Simulation summary

With PET-OMat-S (machine-learned potential), we obtain for Zn4S3Se (space group #6) a volume of 21.0 Å³ per atom.